Q: What does r2SCAN give for the carbon-oxygen pair (C_{Si}–Oᵢ) in 4H-SiC (#186) (4H polytype, charge 0, C1 symmetry, local vibrational mode: the 2nd highest of 6) (remark: may lie within the host's longitudinal optical band)?
A: The harmonic vibrational frequency shift on substituting ¹³C for the defect's ¹²C is -18.5 cm-1 and the isotopic shift Δω in the harmonic approximation (¹³C relative to ¹²C at a site 1.41 Å from the O of the defect) is -7.9 cm-1.

Q: What does r2SCAN give for interstitial F next to interstitial H in InGaZnO4 (P2/m) (Ga and Zn ordered in rows, charge 0, C1 symmetry, local vibrational mode: the 2nd highest of 6, a bend or wag of H across its bond to O)?
A: The ¹⁶O → ¹⁸O isotope shift of the harmonic frequency for an O atom 0.97 Å from the defect H atom is -3.0 cm-1.

Task: estimate the r2SCAN result for the boron-hydrogen pair (B_{N}–Hᵢ) in hexagonal BN (at the measured lattice, charge -1, Cs symmetry, local vibrational mode: the only one, mainly a stretch of B-H).
Answer: H→D isotope shift of the defect's harmonic vibrational frequency -654.6 cm-1, harmonic isotopic frequency ratio ω_H/ωD (D substituted for the H atom of the defect) 1.351 and change in harmonic wavenumber when the defect's boron-11 atom is replaced by boron-10 9.8 cm-1

Task: estimate the r2SCAN result for Ti on Si's site next to interstitial H in β-Si3N4 (P63/m) (charge 0, Cs symmetry, local vibrational mode: the 3rd highest of 3, mostly of atoms other than the defect's H, in a phonon gap) (remark: its lab check passed, but had no case like this).
Answer: harmonic ¹⁴N → ¹⁵N isotope shift for an N atom 1.03 Å from the defect H atom -13.2 cm-1

Q: What does r2SCAN give for the oxygen-oxygen pair (Oᵢ–Oᵢ) in diamond-cubic Ge (at the measured lattice, charge 0, Cs symmetry, local vibrational mode: the 3rd highest of 4, shared by the defect's O and O)?
A: The ¹⁶O → ¹⁸O isotope shift of the harmonic frequency (both defect O atoms substituted) is -23.0 cm-1.

Task: estimate the r2SCAN result for Si on Hf's site in monoclinic HfO2 (P21/c) (charge 0, C1 symmetry, local vibrational mode: the highest of 2, mainly a stretch of O-Si) (remark: its lab check passed, but had no case like this).
Answer: harmonic vibrational frequency shift on substituting ³⁰Si for the defect's ²⁸Si -5.1 cm-1 and ¹⁶O → ¹⁸O isotope shift of the harmonic frequency for an O atom 1.64 Å from the defect Si atom -38.9 cm-1

Task: estimate the r2SCAN result for the tin-hydrogen pair (Sn_{Ge}–Hᵢ) in zinc blende Si₀.₅Ge₀.₅ (#216) (an ordered alloy, charge -1, C3v symmetry, local vibrational mode: the 4th highest of 4, mostly of atoms other than the defect's H, in a phonon gap) (remark: its lab check passed, but had no case like this; the cell may be too small).
Answer: change in harmonic wavenumber when one silicon-28 atom 1.61 Å from the defect's hydrogen is replaced by silicon-30 -7.0 cm-1

Task: estimate the r2SCAN result for a nitrogen interstitial (Nᵢ) in sapphire (Al₂O₃) (charge -1, C1 symmetry, local vibrational mode: the highest of 2, mainly a stretch of O-N) (remark: its lab check passed, but had no case like this).
Answer: ν_harm(¹⁵N) − ν_harm(¹⁴N) for isotopic substitution of the defect N -12.6 cm-1 and ¹⁶O → ¹⁸O isotope shift of the harmonic frequency for an O atom 1.49 Å from the defect N atom -29.2 cm-1

Q: What does r2SCAN give for the carbon-hydrogen pair (C_{O}–Hᵢ) in ordered Hf₀.₅Zr₀.₅O₂ (#7) (polar orthorhombic phase, Hf and Zr in alternate (001) planes, charge +3, at a 3-fold site of O, C1 symmetry, local vibrational mode: the 4th highest of 5) (remark: its lab check passed, but had no case like this; the structure may be metastable in r2SCAN)?
A: The harmonic vibrational frequency shift on substituting ¹³C for the defect's ¹²C is -22.6 cm-1 and the ¹⁶O → ¹⁸O isotope shift of the harmonic frequency for an O atom 1.44 Å from the defect C atom is -14.0 cm-1.

Task: estimate the r2SCAN result for the boron-vacancy pair (B_{Ga}–V_{Ga}) in α-GaN (charge -3, C1 symmetry, local vibrational mode: the 3rd highest of 6 found about its light atoms, in a phonon gap) (remark: its lab check passed, but had no case like this; the defect has a further local mode, which wasn't calculated; further local modes may be missing).
Answer: change in harmonic wavenumber when the defect's boron-11 atom is replaced by boron-10 9.8 cm-1

Q: What does r2SCAN give for silicon-site carbon (C_{Si}) in α-quartz SiO₂ (charge 0, C2 symmetry, local vibrational mode: the 3rd highest of 6, in a phonon gap) (remark: its lab check passed, but had no case like this)?
A: The harmonic vibrational frequency shift on substituting ¹³C for the defect's ¹²C is -18.0 cm-1.

Task: estimate the r2SCAN result for the boron-hydrogen pair (B_{Mg}–Hᵢ) in MgO (#225) (charge +2, Cs symmetry, local vibrational mode: the highest of 7, mainly a stretch of O-H).
Answer: H→D isotope shift of the defect's harmonic vibrational frequency -966.4 cm-1, harmonic isotopic frequency ratio ω_H/ωD (D substituted for the H atom of the defect) 1.374 and ¹⁶O → ¹⁸O isotope shift of the harmonic frequency for an O atom 0.97 Å from the defect H atom -11.5 cm-1

Task: estimate the r2SCAN result for N on O's site next to P on Si's site in HfSiO4 (I41/amd) (charge -2, Cs symmetry, local vibrational mode: the 3rd highest of 3, in a phonon gap) (remark: its lab check passed, but had no case like this).
Answer: ν_harm(¹⁵N) − ν_harm(¹⁴N) for isotopic substitution of the defect N -7.9 cm-1 and ¹⁶O → ¹⁸O isotope shift of the harmonic frequency for an O atom 2.54 Å from the defect N atom -19.4 cm-1

Task: estimate the r2SCAN result for the sulfur-nitrogen pair (S_{Si}–Nᵢ) in Si-I (charge +1, Cs symmetry, local vibrational mode: the 2nd highest of 3).
Answer: ν_harm(¹⁵N) − ν_harm(¹⁴N) for isotopic substitution of the defect N -13.8 cm-1 and change in harmonic wavenumber when one silicon-28 atom 1.73 Å from the defect's nitrogen is replaced by silicon-30 -6.6 cm-1

Q: What does r2SCAN give for a nitrogen interstitial (Nᵢ) in baddeleyite (ZrO₂) (charge +2, C1 symmetry, local vibrational mode: the 2nd highest of 2, an asymmetric O-N-O stretch) (remark: its lab check passed, but had no case like this)?
A: The ν_harm(¹⁵N) − ν_harm(¹⁴N) for isotopic substitution of the defect N is -19.0 cm-1.

Task: estimate the r2SCAN result for the boron-vacancy pair (B_{Ga}–V_{Ga}) in zinc blende GaAs (charge -3, Cs symmetry, local vibrational mode: the highest of 3).
Answer: change in harmonic wavenumber when the defect's boron-11 atom is replaced by boron-10 23.9 cm-1

Q: What does r2SCAN give for Mg on Zn's site next to interstitial H in wurtzite ZnO (P63mc) (charge +1, Cs symmetry, local vibrational mode: the 3rd highest of 7 found about its light atoms, a bend or wag of H across its bond to O)?
A: The ¹⁶O → ¹⁸O isotope shift of the harmonic frequency for an O atom 0.97 Å from the defect H atom is -2.9 cm-1.

Q: What does r2SCAN give for the oxygen-hydrogen pair (O_{S}–Hᵢ) in 2H-MoS₂ (2H polytype, at the measured lattice, charge +1, C3v symmetry, local vibrational mode: the 2nd highest of 3, a bend or wag of H across its bond to O, 2-fold degenerate)?
A: The H→D isotope shift of the defect's harmonic vibrational frequency is -181.1 cm-1, the harmonic isotopic frequency ratio ω_H/ωD (D substituted for the H atom of the defect) is 1.299 and the isotopic shift in harmonic frequency when the defect's ¹⁶O is replaced by ¹⁸O is -5.8 cm-1.

Task: estimate the r2SCAN result for a hydrogen interstitial (Hᵢ) in rutile SnO₂ (#136) (charge +1, Cs symmetry, local vibrational mode: the 3rd highest of 3, a bend or wag of H across its bond to O).
Answer: ¹⁶O → ¹⁸O isotope shift of the harmonic frequency for an O atom 0.99 Å from the defect H atom -4.4 cm-1

Task: estimate the r2SCAN result for the germanium-silicon pair (Ge_{Al}–Si_{Al}) in 2H-AlN (charge 0, Cs symmetry, local vibrational mode: the only one, mainly a stretch of N-Si).
Answer: harmonic vibrational frequency shift on substituting ³⁰Si for the defect's ²⁸Si -4.5 cm-1 and harmonic ¹⁴N → ¹⁵N isotope shift for an N atom 1.71 Å from the defect Si atom -21.1 cm-1

Q: What does r2SCAN give for the oxygen-silicon pair (O_{As}–Si_{Al}) in zinc blende AlAs (#216) (charge +1, C3v symmetry, local vibrational mode: the 3rd highest of 5, in a phonon gap) (remark: its lab check passed, but had no case like this)?
A: The isotopic shift in harmonic frequency when the defect's ¹⁶O is replaced by ¹⁸O is -9.5 cm-1.